{"formula": "amorphous InGaZnO4 (cooled at 270 K/ps)", "case": "In atom (with a share of the trapped electrons; neighbours O at 2.06, 2.15 and 2.23 Å; nearest metal Ga at 2.57 Å; 3.79 Å from the defect) at interstitial H (charge -1; as a hydroxyl; nearest metals Zn at 2.6 Å, Zn at 2.7 Å, Zn at 2.8 Å, In at 2.9 Å and In at 3.3 Å)", "xc": "DFT (r2SCAN)", "remark": "such values missed their lab check, which had only other elements; a learned potential made the glass; metals trap two of the electrons, and in HSE06 such forms are almost never as stable as charge +1; includes a lasting rearrangement of the glass", "quadrupole coupling constant C_Q of ¹¹⁵In [MHz]": -352, "quadrupolar asymmetry parameter η_Q": 0.34}